optB86b-vdW gives a neutral Sc-on-Mg antisite in MgScNi4 [F-43m] (24-atom cell) a density of states within about 0.4 eV of the Fermi level of 0.811 states/eV per atom.
r²SCAN+rVV10 predicts that a cadmium substitutional on rhodium (CdRh) (site 1 of 2) in NbRh [Pmma] (1 of 12 replaced) has a substitution energy of 1.71 eV.
DFT-PBEsol gives a neutral barium antisite on the praseodymium site (BaPr) in Ba2PrSbO6 [R-3] (40-atom supercell, elemental reference states) a defect formation energy of 1.96 eV.
rMS-RPBEl predicts that AuAg3 (110) [Cmcm] (slab thickness = 9.9 Å) has a density of states within about 0.2 eV of the Fermi level of 0.247 states/eV per atom.
DFT-HSE06 predicts that a neutral gold self-interstitial (Au(i)) in Au4Hf2ZrSn4 [I-42m] (33-atom supercell, elemental reference states) (remark: doubtful: it includes the strain energy of another functional's geometry) has a defect formation energy of 0.54 eV.
DFT-PBEsol gives In5Te2SeS2 [R-3m] an energy of formation of -0.37 eV/atom.
rVV10 gives a magnesium substitutional on titanium (MgTi) in TiS2 (titanium disulfide) [P-3m1] (1 of 9 replaced) a substitution energy of 2.47 eV.
DFT (LDA) predicts that Ti2CSn [C2/m] has a density of states within about 0.4 eV of the Fermi level of 0.606 states/eV per atom.